Computed values

HSE06 gives polar o-ZrO<sub>2</sub> with 6.25% of the cations replaced by Al and 1.56% of the O sites left vacant as compensation (stress-free, one quasi-random Zr30Al2O63 cell, single domain, axis 1 the long one and 3 along the polarization as counted from fluorite) (remark: not checked against measurements; functionals disagree widely) a piezoelectric strain coefficient d<sub>33</sub> of -0.7 pm/V and a substrate-clamped piezoelectric response d33,f along c of -2.50 pm/V.